{"compound": "ZrPtGe", "space_group": "F-43m", "method": "DFT-PBE", "hole conductivity effective mass (directional harmonic mean) [m0]": 0.378}
{"compound": "ZnCdMgO3", "space_group": "P3m1, trigonal", "system": "biaxial ε_∥ = -2%, (0001) plane", "method": "DFT-PBE", "hole conductivity effective mass (directional harmonic mean) [m0]": 1.038}
{"compound": "ordered Cd0.75Zn0.25Se", "space_group": "Pm, monoclinic", "system": "uniaxially strained by +2.4% along [100], zero transverse strain", "method": "DFT-PBEsol", "hole conductivity effective mass (directional harmonic mean) [m0]": 0.170, "elastic strain energy [meV/atom]": 3.798, "uniaxial tensile stress (negative in compression) [GPa]": 2.130}
{"compound": "β-Ge3N4", "space_group": "P63/m", "system": "+1.2% biaxial strain in the (0001) plane", "method": "PW91", "remark": "doubtful", "hole conductivity effective mass (directional harmonic mean) [m0]": 3.419}
{"compound": "Mo2WS6", "space_group": "Cm, monoclinic", "system": "biaxial ε_∥ = +3%, (001) plane", "method": "GFN1-xTB (tight binding)", "hole conductivity effective mass (directional harmonic mean) [m0]": 0.860, "elastic strain energy [meV/atom]": 18.95, "average in-plane normal stress (+ tensile, − compressive) [GPa]": 5.579}
{"compound": "LaTi2TaO8", "space_group": "I-4m2", "method": "DFT-PBEsol", "hole conductivity effective mass (directional harmonic mean) [m0]": 1.253}
{"compound": "lithium hexafluoroplatinate(IV) (Li2PtF6)", "space_group": "P4_2/mnm, tetragonal", "method": "DFT-PBE", "remark": "doubtful", "hole conductivity effective mass (directional harmonic mean) [m0]": 7.468}
{"compound": "GaScO3", "space_group": "R32, rhombohedral", "method": "DFT-PBEsol", "remark": "doubtful", "hole conductivity effective mass (directional harmonic mean) [m0]": 1.393}
{"compound": "AlB4N5", "space_group": "R3m", "system": "+2% biaxial strain in the (10-10) plane", "method": "GFN1-xTB (tight binding)", "hole conductivity effective mass (directional harmonic mean) [m0]": 2.729, "elastic strain energy [meV/atom]": 11.30, "average in-plane normal stress (+ tensile, − compressive) [GPa]": 12.58}
{"compound": "Sn4SSe7", "space_group": "C2", "system": "on the lattice of Ge4SSe7", "method": "TPSS", "hole conductivity effective mass (directional harmonic mean) [m0]": 0.365}
{"compound": "Cd2RbAsS", "space_group": "I-4m2, tetragonal", "method": "mBJ", "hole conductivity effective mass (directional harmonic mean) [m0]": 0.261}
{"compound": "potassium aurate(III) (KAuO2)", "space_group": "Cmcm, orthorhombic", "system": "uniaxially strained by +2% along [001], zero transverse strain", "method": "PBE+D3", "remark": "doubtful", "hole conductivity effective mass (directional harmonic mean) [m0]": 2.209}
{"compound": "ordered AlP0.5As0.5", "space_group": "R3m, rhombohedral", "method": "DFT-r2SCAN", "hole conductivity effective mass (directional harmonic mean) [m0]": 0.309, "energy relative to the Cm phase [meV/atom]": 1.16}
{"compound": "lanthanum copper oxyselenide (LaCuOSe)", "space_group": "P4/nmm, tetragonal", "system": "-1.5% (110) biaxial strain, out-of-plane dimension fixed", "method": "r2SCAN+D3(BJ)", "hole conductivity effective mass (directional harmonic mean) [m0]": 0.626, "elastic strain energy [meV/atom]": 5.361, "average in-plane normal stress (+ tensile, − compressive) [GPa]": -3.159, "measured": "LaCuOSe (P4/nmm): hole mass = 1.6 m_e (1.7e+21 carriers per cm³, 298 K, Mg-doped, degenerate p-type, epitaxial film, free-carrier absorption)"}
{"compound": "Cu2O", "space_group": "Pn-3m", "method": "DFT-r2SCAN", "hole conductivity effective mass (directional harmonic mean) [m0]": 0.440, "shear modulus (VRH average) [GPa]": 6.01, "Young's modulus (Voigt–Reuss–Hill average) [GPa]": 17.74, "C11 [GPa]": 137.5, "C12 [GPa]": 119.8, "measured": "hole mass = 0.61 m_e, shear modulus = 10.35 GPa (cuprite), Young's modulus = 30.12 GPa (cuprite), C11 = 116.5 GPa (pulse-echo), C12 = 105 GPa"}
{"compound": "KO3Cl", "space_group": "Pnma, orthorhombic", "system": "[001], [100] shear strain component = +4.5%", "method": "DFT (LDA)", "remark": "doubtful", "hole conductivity effective mass (directional harmonic mean) [m0]": 7.999}
{"compound": "rock-salt silver monochloride", "space_group": "Fm-3m, cubic", "system": "-1.5% uniaxial strain parallel to [110]", "method": "DFT (LDA)", "remark": "doubtful", "hole conductivity effective mass (directional harmonic mean) [m0]": 0.636}
{"compound": "Ga5InP6", "space_group": "Cm, monoclinic", "method": "PBEsol+D3(BJ)", "hole conductivity effective mass (directional harmonic mean) [m0]": 0.225}
{"compound": "ScGaGeSiO7", "space_group": "P1", "system": "-1% biaxial strain in the (001) plane", "method": "DFT-r2SCAN", "remark": "doubtful", "hole conductivity effective mass (directional harmonic mean) [m0]": 2.103}
{"compound": "ordered W0.5Mo0.5S1.5Se0.5", "space_group": "P3m1, trigonal", "method": "GFN1-xTB (tight binding)", "hole conductivity effective mass (directional harmonic mean) [m0]": 0.671}
{"compound": "ScLaSi2O7", "space_group": "C2, monoclinic", "system": "biaxial ε_∥ = +1.6%, (010) plane", "method": "DFT-r2SCAN", "hole conductivity effective mass (directional harmonic mean) [m0]": 2.426, "elastic strain energy [meV/atom]": 4.826, "average in-plane normal stress (+ tensile, − compressive) [GPa]": 3.975}
{"compound": "Pt3CaBaO8", "space_group": "R3m, rhombohedral", "method": "DFT (LDA)", "hole conductivity effective mass (directional harmonic mean) [m0]": 2.622}
{"compound": "ZrLaNO2", "space_group": "I2_12_12_1, orthorhombic", "system": "using the LaTiNO2 cell parameters", "method": "SCAN", "hole conductivity effective mass (directional harmonic mean) [m0]": 1.148}
{"compound": "α-beryllium dichloride", "system": "+3% uniaxial strain parallel to [001]", "method": "DFT (LDA)", "hole conductivity effective mass (directional harmonic mean) [m0]": 2.751}